{"compound": "R3c ZnSnO3(11-20) on I-42d CuInS2(110)", "method": "r2SCAN+rVV10 with HSE06 band edges", "VBM of ZnSnO3 relative to CuInS2 [eV]": -1.75, "CBM of ZnSnO3 relative to CuInS2 [eV]": 0.210}
{"compound": "orthorhombic RuAs2(101)/cubic BaO(100) junction", "method": "r2SCAN+rVV10 with HSE06 band edges", "VBM of RuAs2 relative to BaO [eV]": 1.92, "CBM of RuAs2 relative to BaO [eV]": -0.312}
{"compound": "rhombohedral BaTiO3(11-20)/orthorhombic PtO2(100) junction", "method": "r2SCAN+rVV10 with HSE06 band edges", "VBM of BaTiO3 relative to PtO2 [eV]": -1.18, "CBM of BaTiO3 relative to PtO2 [eV]": 0.370}
{"compound": "orthorhombic BaCu2S2(100)/tetragonal Ba3SiO5(112) junction", "method": "r2SCAN+rVV10 with HSE06 band edges", "VBM of BaCu2S2 relative to Ba3SiO5 [eV]": 1.59, "CBM of BaCu2S2 relative to Ba3SiO5 [eV]": -1.31}